Task: estimate the r2SCAN+rVV10 result for the (0001) NaBeP surface (P6<sub>3</sub>/mmc, #194) (remark: may be polar).
Answer: surface energy 1.3 J/m2

Q: What does DFT-r2SCAN give for the (012) ScTiCo<sub>2</sub>Si<sub>2</sub> surface (Pmn2<sub>1</sub>, #31)?
A: The surface energy is 2.2 J/m2.

Task: estimate the DFT-r2SCAN result for Ba<sub>6</sub>HfO<sub>8</sub> (Fm-3m, #225).
Answer: total magnetic moment per atom 0.0 μ_B/atom

Q: What does DFT-HSE06 give for Na<sub>2</sub>Ba<sub>3</sub>HgAs<sub>2</sub>S<sub>2</sub> (P-3m1, #164)?
A: The calculated band gap is 1.5 eV.

Task: estimate the DFT-HSE06 result for BaCHF<sub>2</sub> (P-1, #2).
Answer: calculated smallest direct band-gap energy E<sub>g</sub>,dir 4.99 eV and calculated band gap in the presence of spin-orbit coupling 4.99 eV

Q: What does DFT-HSE06 give for EuBO<sub>3</sub> (europium orthoborate) (R-3c, #167)?
A: The calculated band gap is 2.9 eV.

Q: What does r2SCAN+rVV10 give for GdCuCd<sub>7</sub>Zn<sub>7</sub>Te<sub>8</sub>Se<sub>8</sub> (Cm, #8) (remark: the magnetic order is undecided)?
A: The largest local moment is 6.98 μ_B, the volume magnetization μ<sub>0M</sub> is 0.09 T and the magnetic energy difference ΔE = E<sub>other</sub> − E<sub>FM</sub> (lowest-energy other order) is 0.0 meV per magnetic atom.

Task: estimate the DFT-r2SCAN result for Sr<sub>15</sub>LaBiCr<sub>15</sub>O<sub>64</sub> (P-4, #81).
Answer: ΔE<sub>f</sub> -2.5 eV per atom

Task: estimate the DFT-HSE06 result for GeSi19C20 (Pm).
Answer: calculated band gap in the presence of spin-orbit coupling 3.11 eV

Task: estimate the DFT-r2SCAN result for RbBaHf<sub>6</sub>N<sub>9</sub> (C2, #5).
Answer: ΔE<sub>f</sub> -1.7 eV per atom

Q: What does DFT-r2SCAN give for La<sub>32</sub>O<sub>31</sub>Se<sub>8</sub>S<sub>16</sub>F (Pmm2, #25)?
A: The ΔE<sub>f</sub> is -3.1 eV per atom.

Q: What does a learned potential, on a structure that the potential relaxed and DFT didn't give for NaAg<sub>4</sub>BiF<sub>8</sub> (I-4, #82)?
A: The V<sub>MLIP</sub> (MLIP-relaxed geometry, not DFT-relaxed) is 13.56 Å³/atom, the formation energy from a machine-learning potential on its own relaxed structure without DFT relaxation is -1.682 eV per atom and the MLIP energy above competing phases (MLIP-relaxed structure, no DFT relaxation) is 20 meV/atom.